Calculated properties

Ni2GaSi (P4/mmm), (110) surface, 5.9 Å film
functional: DFT (r2SCAN)
mean NN distance: 2.376 Å
separation of the film's two opposite outermost atomic planes: 4.118 Å
shortest nearest-neighbor distance: 2.292 Å

lithium niobite (LiNbO2) (R3m), (11-20)-oriented surface, 5.8 Å film
functional: r2SCAN+D3(BJ)
EA: 2.7 eV